Computed values

Ru(0001), with a quarter layer of O in hcp hollows (2×2), surface Ru atom (bonded to 9 Ru, and to N of the adsorbate; 1.1 Å below the adsorbate-free surface's top heavy atom; one of 2 alike) beside intact adsorbed Zr(NMe2)4, coverage 0.99 per nm² | r2SCAN on r2SCAN+rVV10 geometries | Bader charge of Ru (ground state) 0.17 e | Bader charge of Ru (with the core hole, counting its charge) -0.14 e